First-principles data

With HSE06 hybrid DFT, we obtain for TaTi3V6Cu2 (No. 160) an energy of formation of 0.05 eV/atom. With r2SCAN meta-GGA, we obtain for InGaWO6 (No. 113) an energy of formation of -2.08 eV/atom. With rVV10, we obtain for AgHS (No. 39) an energy of formation of -0.16 eV/atom. With OFR2, we obtain for Zr4AuAs (No. 124) (remark: doubtful: it includes the strain energy of another functional's geometry) an energy of formation of -0.67 eV/atom.